Simulation summary

1. ordered Li0.8Na0.2F [I4/mmm, tetragonal], Zn_Li (site 1 of 2), 1 in 20: r2SCAN total spin magnetic moment of the cell 1 μB, maximum atom-resolved spin moment 0.177 μB
2. Al2InGaSb4 [P-42m, tetragonal]: PET-OMAD-S (machine-learned potential) cell volume per atom 30.2 Å³/atom
3. LaTi2TaO8 [I-4m2, tetragonal], (100) facet, 10.6 Å film: PW91 calculated min. direct gap 2.762 eV
4. In3GaSe2S2 [R3m], neutral In-on-Ga antisite, under +2.4% of biaxial strain in the (0001) plane (on the ordered crystal's own axes), 32-atom cell, from the pure elements: LDA (remark: doubtful: it includes the strain energy of another functional's geometry) defect formation energy -0.27 eV